## Sr8In3 (P-1)
r2SCAN results
cell volume per atom: 40.9 Å3/atom